Computed values

Crystal	System	Functional	Remark	Log10 of the prefactor of the reaction from the adsorbed state in s⁻¹ (250 °C)	Log10 of the rate constant of the reaction from the adsorbed state in s⁻¹ (250 °C)
bare Mo(110)	reaction aniline → C6H6N* + H* (by C-H scission), 1.12 nm² cell, gas at 10 Pa	transition-state theory on r²SCAN+rVV10	this method missed its lab check on sticking probabilities; with estimated vibrations	13.4	5.7